Task: estimate the DD-PBE0 on HSE06 geometries result for the V_O-S_O complex in monoclinic hafnium(IV) oxide in P21/c (charge +1, spin 1/2, on the O site with 3 Hf at a mean 2.08 Å and the O site with 3 Hf at a mean 2.08 Å, about C1 symmetry, nucleus: Hf with 7 O at 2.04 to 2.24 Å, 3.47 Å from the atom with the most spin).
Answer: spin-up minus spin-down electron count in the atom's Voronoi cell 0.004 electrons

Task: estimate the DD-PBE0 on HSE06 geometries result for the Si_C-Al_Si complex in 4H-carborundum in P63mc (4H polytype, charge 0, spin 1/2, on the quasi-cubic site of C and the quasi-cubic site of Si, about C3v symmetry, nucleus: Si with 4 C at 1.90 Å, 3.2 Å from the atom with the most spin).
Answer: spin-up minus spin-down electron count in the atom's Voronoi cell 0.004 electrons

Task: estimate the PBEsol on HSE06 geometries result for the Zn_Si-Te_Si complex in elemental silicon (charge +1, spin 1/2, about Cs symmetry, nucleus: Si with 1 Zn at 2.32 Å and 3 Si at 2.34 Å, 4.04 Å from the atom with the most spin) (remark: probably depends on the cell's size).
Answer: spin-up minus spin-down electron count in the atom's Voronoi cell 0.009 electrons

Task: estimate the HSE06 result for the W_Hf-Ga_Hf complex in hafnium zirconate in Pc (polar orthorhombic phase, Hf and Zr in alternate (001) planes, charge 0, spin 1/2, about C1 symmetry, nucleus: Zr with 7 O at 2.02 to 2.32 Å, 3.46 Å from the atom with the most spin).
Answer: spin-up minus spin-down electron count in the atom's Voronoi cell 0.003 electrons, net s-electron spin within the atom's projector augmented-wave sphere 0.002 electrons and integrated d spin density inside the atomic PAW sphere 0.002 electrons